Simulation summary

According to transition-state theory on optB88-vdW//r²SCAN+rVV10, the reaction HfCp(NMe2)3 → Hf(C5H5)(NMe2)2* + NMe2* (HfCp(NMe2)3 = (cyclopentadienyl)tris(dimethylamido)hafnium) at a full inhibitor layer of HCOOH (bound by HCOOH → CHO2* + ½ H2; 7.4 per nm²) on bare W(110) surface (1.48 nm² supercell, gas pressure 10 Pa) (remark: not checked against measurements; from a constrained structure, not a true saddle; the inhibitors move aside, over an unknown barrier; with estimated vibrations) has a log k (base 10, k in s⁻¹) for the surface reaction from the adsorbed state at 250 °C of -34.2.
According to r²SCAN+rVV10, the band of the wag of GeH2 bonded to two Si (mixed with the twist of GeH2 bonded to two Si; one mode per cell) at the reacting site before the step H* + H* → H2(g) (with both atoms from the first of two neighbouring top atoms that aren't dimerised (SiH-H and GeH-H); each site atom also has an outer H) on Si(001)-(2×1):H surface (simulation cell of 2.4 nm²) has a harmonic normal-mode frequency of 588 cm^-1 and a harmonic wavenumber ν̃ of the deuterated analogue (D instead of H) of 422 cm^-1.
According to optB88-vdW//rev-vdW-DF2, the reaction RhH(PF3)3* → RhH(PF3)2* + PF3* on Al/Rh-terminated RhAl(110) (remark: the same calculation in rev-vdW-DF2 missed its lab check) has a forward activation barrier from the adsorbed reactant of 0.71 eV.
At the B2GP-PLYP-D3(BJ)//ωB97X-D3(BJ) level, the gas-phase dissociative electron attachment e⁻ + SnMe(NMe2) → Sn(NMe2)⁻ + CH3 (remark: not checked against measurements) shows a reaction threshold energy from thermochemistry at 0 K of 1.81 eV.
According to r²SCAN ΔSCF, a Ga atom (with a share of the trapped electrons; neighbours O at 1.84, 1.90 and 1.96 Å; nearest metal In at 2.68 Å; 4.01 Å from the defect) at interstitial H (charge -1; as a hydroxyl; nearest metals In at 2.5 Å, Ga at 2.5 Å, In at 2.6 Å, In at 2.6 Å and In at 2.9 Å) in amorphous indium gallium oxide with an atomic In:Ga ratio of 2:1 (remark: not checked against measurements; a learned potential made the glass; it may ionize in a larger cell; metals trap two of the electrons, and in HSE06 such forms are almost never as stable as charge +1; includes a lasting rearrangement of the glass; without the cell's charged background, about 0.2 eV higher per unit of positive charge) has a Ga 2p binding energy relative to the average for gallium in the defect-free film of -0.53 eV.
At the r²SCAN level, the point defect Zr_Si in zinc-blende GeSi (modeled as ordered, uncharged defect, with off-centering of the zirconium atom) shows an on-site IFC of Zr (softest axis) of 4.3 eV/Å², an intermediate principal on-site spring constant k_mid of zirconium of 16.4 eV/Å² and a Zr self-force constant along the stiffest principal axis of 16.4 eV/Å².
According to PBE0-D3(BJ)//ωB97X-D3(BJ), the SnH2⁻ + SiH3 channel of dissociative attachment to SnH2(SiH3) in the gas phase (remark: not checked against measurements) has a reaction threshold energy from thermochemistry at 0 K of 0.56 eV.
At the HSE06 (partly with r²SCAN force constants) + T-matrix and Boltzmann transport level, interstitial Mo in 4H-SiC (P63mc) (4H polytype, neutral, 1e20 defects/cm³) (remark: the same calculation in r2SCAN missed its lab check; from a small supercell, whose images affect the defect strongly) shows a phonon thermal conductivity normal to the c-axis at room temperature of 158 W m-1 K-1 and a lattice thermal conductivity along the c axis at room temperature of 144 W m-1 K-1.
According to scalar-relativistic r²SCAN, an isolated neutral Ar–V atom pair (lowest electronic state obtained, classical binary collision, repulsive part of the potential only, energy in the centre-of-mass frame) (remark: not checked against measurements) has a σ_m at 100 eV of 3.37 Å², a σ_m at 300 eV of 1.92 Å², a σ_m at 1000 eV of 0.942 Å² and a σ_m at 3000 eV of 0.429 Å².
According to B3LYP-D4/C-PCM, TS1 (Ti(OH)3-OTi(OH)3 + NH3, Ti–O cleavage, TiO2 cluster model, aq.) (3 further explicit waters, etchant at 1 mol/L, a path on which the metal first binds the new group; at this point: Ti-N forms) has a d(Ti–O) for the bond to the leaving group of 1.797 Å, an imaginary frequency magnitude of 171 cm^-1, a titanium–nitrogen separation along the forming bond of 3.009 Å and a bond angle between the attacking and departing groups of 171 degrees.
At the r²SCAN+rVV10 level, tetragonal (P42/nmc) HfO2 co-doped with 12.5 at.% In and 12.5 at.% Ta (cation basis) (fully relaxed, single Hf24In4Ta4O64 SQS) (remark: the tetragonal cell is distorted, and is tetragonal only on average) shows a mean net Bader charge of In of 2.02 e, a mean net Bader charge of Hf of 2.74 e, a mean net Bader charge of Ta of 3.02 e and a mean net Bader charge of O of -1.34 e.
At the r²SCAN level, a Ga atom (bonded to 4 O; 3.88 Å from the defect) at an O vacancy holding one H (charge +1; as H on metal; the missing O was bonded to 1 Ga and 3 Zn; nearest metals Ga at 1.8 Å, Zn at 2.1 Å, Zn at 2.3 Å, Zn at 2.8 Å and Zn at 2.9 Å) in InGaZnO4 quenched into the amorphous state at 270 K ps⁻¹ (remark: not checked against measurements; a learned potential made the glass; without the cell's charged background, about 0.2 eV higher per unit of positive charge; with the core hole its sign may differ) shows an initial-state Ga 1s core-level binding energy shift relative to the Ga average in the defect-free film of 0.06 eV and a change in the atom's initial-state Ga 1s binding energy on introducing the defect of 0.07 eV.